Calculated properties

Task: estimate the r²SCAN result for orthorhombic ScFeRh₂Sb₂ (Pmn2₁, No. 31).
Answer: unsigned on-site spin magnetic moment (Fe, w/ SOC) 3.24 μ_B and total spin mag. moment incl. SO coupling 3.05 μB per formula unit

Task: estimate the r²SCAN result for tetragonal RhPdZnSn (I-4m2, No. 119).
Answer: bulk elastic modulus 166 GPa

Q: What does r2SCAN+rVV10 give for Cs2YbCl4 (I4/mmm)?
A: The m_n* parallel to the (001) plane is 0.42 m₀ and the m_e* along c is 0.47 m₀.

Q: What does r²SCAN give for monoclinic K₂MgPuS₄ (P2/m, No. 10)?
A: The magnetic polarization J is 0.24 T.